Calculated properties

When the etch step CH2F2(g) → CH2F (on 1 O) + F (on 1 Ge) (CH2F2 breaking its C-F bond) on clean rutile GeO2(110) surface (1.07 nm² cell) is calculated with HSE06-D3(BJ)//r2SCAN+rVV10 (remark: not checked against measurements; sensitive to the slab's thickness), the E_ads of the reactant (negative if bound) is -0.63 eV and the product energy minus the sum of the isolated reactant energies is -1.87 eV.
When Os on the Si site (OsSi) in β-silicon nitride (space group #176) (charge +1, spin 1/2, about Cs symmetry, nucleus: Si with 4 N at 1.71 to 1.75 Å, 3.06 Å from the atom with the most spin, mean of 2 alike) is calculated with DFT-HSE06 (remark: the isotropic part lacks core polarization), the ²⁹Si principal hyperfine coupling constant (smallest in magnitude) is 3.81 MHz, the middle principal silicon-29 HFC value by magnitude is 4.98 MHz and the ²⁹Si principal hyperfine coupling constant of largest magnitude is 5.44 MHz.
When the aqueous cleavage of the Ge-Ge bond of GeH(GeH3)2-GeH3 (a cluster model of germanium) by water (helped by NH3) (3 further explicit waters, etchant at 1 mol/L, direct path with no adduct) is calculated with PBE0-D3(BJ)/SMD//B3LYP-D4 (remark: this method missed its lab check), the relative Gibbs energy of the pre-reactive complex (25 °C, separated reactants as zero) is 24.3 kJ/mol, the Gibbs free energy of the intermediate (bond cleaved, new group on the central atom) relative to the separated reactants at 25 °C is 121.2 kJ/mol, the Gibbs energy ΔG of transition state 2 (transfer of hydrogen) relative to the infinitely separated reactants at 25 °C is 135.4 kJ/mol and the ΔG of the product complex vs. separated reactants (25 °C) is 58.1 kJ/mol.
We ran harmonic transition-state theory on optB88-vdW//rev-vdW-DF2 on the reaction Ru(cymene)(tmm)* → Ru(tmm)* + cymene* on Ru(0001) precovered with 3.8 NH per nm² (1.59 nm² cell, cymene: p-cymene, tmm: trimethylenemethane) (remark: the same calculation in rev-vdW-DF2 missed its lab check on clean surfaces' barriers; the path may rise further; only an estimate, as no saddle converged; may be too fast, as any rise to the separated fragments isn't counted) and found that its lg(k_fwd/s⁻¹) at 200 °C is 2.2, its lg(k_fwd/s⁻¹) at 300 °C is 4.3 and its lg(k_fwd/s⁻¹) at 400 °C is 5.7.
When interstitial H near the interface of Si3N4 on GaN(1-100) (4.6 Å into the amorphous Si3N4 from interface 2, bonded to 1 N at charge +1, bonded to 1 Si at charge -1, Fermi level at the VBM of GaN, against H2 molecules) is calculated with DFT-HSE06 (remark: one site in one model; not checked against measurements), the ΔHf (q = +1) is -3.32 eV, the ΔHf (q = 0) is 2.78 eV and the ΔHf (q = -1) is 4.38 eV.
We ran r2SCAN+rVV10 on a free-standing (010) slab of polar orthorhombic (Pca21) ZrO2 with 6 cation layers (polar axis c, 2×1 cell, bare, doped with 2 La for Zr and 1 O vacancy per 54 Å² cell, dopants in the outermost cation layer) (remark: not checked against measurements; includes a lasting rearrangement of the host) and found that its average bond-vector change from doping in cation layer 1, counting from the doped side is 1.03 Å, its average bond-vector change from doping in cation layer 2, counting from the doped side is 0.51 Å, its average bond-vector change from doping in cation layer 3, counting from the doped side is 0.18 Å, its average bond-vector change from doping in cation layer 4, counting from the doped side is 0.04 Å, its average bond-vector change from doping in cation layer 5, counting from the doped side is 0.02 Å and its average bond-vector change from doping in cation layer 6, counting from the doped side is 0.01 Å.
We ran PW6B95-D3(BJ)//ωB97X-D3(BJ) on the Zn(CH3CH)(C2H5) + OH abstraction channel of the gas-phase O + Zn(C2H5)2 reaction and found that its ΔHr(T = 298 K) is -32.5 kJ/mol.
We ran BEEF-vdW on rev-vdW-DF2 geometries on an ordered monolayer of the phosphonic acid C10H6F17O3P (R-PO(OH)2 → RPO3H* + ½ H2, R = 1H,1H,2H,2H-perfluorodecyl) on Re(0001) (clean surface) (remark: this kind of calculation missed its lab check) and found that its grafting density giving the lowest per-molecule energy (of 2.54, 3.05 and 3.81) is 3.05 molecules/nm².
We ran DFT-r2SCAN on a Zn atom (bonded to 3 O and 1 H; to 3 O without the defect; 1.69 Å from the defect) at an O vacancy holding two H (charge +2; as one H on metal and a hydroxyl; the missing O was bonded to 2 Ga and 1 Zn; nearest metals Zn at 1.7 Å, Ga at 1.8 Å, Ga at 3.0 Å, Ga at 3.1 Å and Ga at 3.6 Å) in amorphous GaZnO_x (Ga/Zn = 1/1) (remark: such values missed their lab check; a learned potential made the glass; includes a lasting rearrangement of the glass) and found that its ⁶⁷Zn NQCC (C_Q) is -30.8 MHz and its asymmetry parameter of the nuclear quadrupole interaction is 0.54.
When a surface N atom (bonded to 3 Ga, and to C of the adsorbate; level with the adsorbate-free surface's top heavy atom) beside intact adsorbed CO on clean (10-10) surface of GaN (coverage 1.01 per nm²) is calculated with r2SCAN+rVV10, the shortest N-Ga bond distance is 1.92 Å, the max. N-Ga bond distance is 2.23 Å and the bond length between surface N and adsorbate C is 1.38 Å.
We ran RPBE//rev-vdW-DF2 on the reaction Al(CH3CH(CH2)CH3)Cl* → Al(CH3CH(CH2)CH3)* + Cl* on Al/Cu-terminated θ-CuAl2(101) and found that its activation energy from the adsorbed reactant is 0.34 eV.
We ran LAK with a full core hole on r2SCAN geometries on an O atom (of a hydroxyl; neighbours Ga at 1.93 Å (which has 4 O), Ga at 2.17 Å (5 O); H at 0.971 Å; 0.97 Å from the defect) at interstitial H (charge +1; as a hydroxyl; nearest metals Ga at 2.4 Å, Ga at 2.7 Å, Ga at 2.7 Å, Ga at 3.4 Å and In at 3.5 Å) in amorphous 2:3:1 indium-gallium-zinc oxide (remark: such values missed their lab check; a learned potential made the glass) and found that its shift in the O K-edge absorption threshold with respect to the same atom without the defect is 1.40 eV and its shift in the center of gravity of the O K-edge absorption relative to the same atom without the defect is 0.66 eV.
We ran HSE06 on r2SCAN+rVV10 geometries on HfO2:Ho (6.25 cat%) in the monoclinic P21/c phase with compensating V_O on 1.56% of sites (stress-free, one quasi-random Hf30Ho2O63 cell) (remark: not checked against measurements) and found that its E − E_Pca2_1 is -62.3 meV per formula unit.
When the second reaction intermediate for Si–N bond cleavage by HF in the silicon nitride cluster model SiF3-N(SiH3)2 in aqueous solution (2 further explicit waters, etchant at 1 mol/L, associative path; at this point: adduct) is calculated with ωB97M-V/SMD//B3LYP-D4, the Wiberg bond order between the central Si and the leaving N is 0.47, the central Si atomic charge (IAO) is 2.05 e and the leaving-nitrogen IAO charge is -1.12 e.
We ran LDA on rescaled PBEsol geometries on the (7 5 -1) surface of Rh (space group Fm-3m) (unreconstructed, vicinal to (110)) (remark: not checked against measurements) and found that its workfunction is 5.0 eV.
When the reaction SiH3N(CH3)2* → N(CH3)2* + SiH3* on Ru/Si-terminated CsCl-type RuSi(110) precovered with 4.1 N(CH3)2 per nm² (0.97 nm² cell) is calculated with harmonic transition-state theory on r2SCAN+rVV10//rev-vdW-DF2 (remark: the same calculation in rev-vdW-DF2 missed its lab check on clean surfaces' barriers; the surface itself rearranges; the layer rearranges into a higher form than its reference, and a lower one may exist; a pose with a barely broken bond is lower; an adsorbed state may be short-lived; the saddle has no imaginary mode on a rigid slab; may be too fast, as any rise to the separated fragments isn't counted; further bonds break past the saddle), the lg(k_fwd/s⁻¹) at 200 °C is -7.2, the lg(k_fwd/s⁻¹) at 300 °C is -4.0 and the lg(k_fwd/s⁻¹) at 400 °C is -1.7.